Formula	Symmetry	Functional	Remark	Mixing energy relative to Hf2GeSiO8 and Zr2GeSiO8 in the Pm structure [meV per atom]
HfZrGeSiO8	Pm	DFT-PBEsol	doubtful: the cell and its end members may not have kept one structure	0.505